DFT results

bare Ru(0001), band of the symmetric Ru-O stretch of O bonded to C and three Ru (mixed with the skeletal bend at Ru bonded to O and 9 Ru; motion of the slab's own bonds; one mode per cell) at the reacting site before the step OMe* + H* → MeOH (earlier: MeOH dissociates at a bond to H), 1.0 nm² cell | PBEsol (remark: such values missed their lab check in r2SCAN+rVV10) | ω_harm 341 cm-1
one Ti atom on free-standing monolayer 1H-MoS2 with O substituting both S atoms of one column | RPBE on r²SCAN+rVV10 geometries (remark: not checked against measurements; a trap on the path costs more to leave; assumes that the spin changes freely) | activation energy for penetration of the sheet from the site where it lands 2.43 eV
acetic acid adsorbed on bare Pt(111), coverage 0.94 per nm², intact | r²SCAN+rVV10 | shortest O(adsorbate)-Pt(surface) bond length 2.16 Å | largest change in C–O bond distance upon adsorption -0.051 Å | largest change in O–H bond distance upon adsorption 0.033 Å | largest C-C bond length change, adsorbed minus free molecule -0.006 Å
Cl–Cl pair (neutral atoms, isolated), lowest-energy state found, with respect to the isolated atoms | scalar-relativistic Hartree-Fock (remark: not checked against measurements) | V(r = 0.45 Å) 945.4 eV | V(r = 0.5 Å) 709.2 eV | V(r = 0.6 Å) 431.6 eV | V(r = 0.7 Å) 283.2 eV | V(r = 0.8 Å) 191.9 eV | V(r = 0.9 Å) 127.6 eV
aqueous [MoOCl2(H2O)3], distorted octahedral, singlet | B3LYP-D4/C-PCM with no outer waters | O–H bond length for the most positively charged H 0.973 Å | vibrational zero-point energy 209.0 kJ/mol | coordination number of the Mo center 6
MoSi2, [1-11]-oriented step edge on the (110) face, C11b structure, unreconstructed, one layer high, from the vicinal (3 2 -1) surface with terraces 9.8 Å wide, third lowest-energy edge termination in PBEsol at midway chemical potentials, whose least coordinated atom is Mo with 5 neighbours, with 1 fewer Si atom per period than the crystal and its terraces would have | PBEsol | decrease in step formation energy per step period upon structural relaxation 194 meV | total coordination deficit per step period relative to the terraces (r_cut = 3.13 Å) 4 | period along the step edge 4.52 Å | step height h 2.26 Å
dissociation of adsorbed AlClI into AlI* and Cl* on Al-terminated θ-CuAl2(001) | r²SCAN+rVV10//rev-vdW-DF2 (remark: this method puts whole depositions too far uphill) | reaction energy with each species adsorbed separately 0.24 eV
gaseous InMe2(iPr)⁺, doublet, cation of: isopropyldimethylindium | ωB97X-D3(BJ) | shortest central atom–ligand distance d(In–C) 2.093 Å | maximum centre-to-ligand In–C distance 2.520 Å | C-In-C bond angle (min.) 98 degrees | largest C–In–C bond angle 162 degrees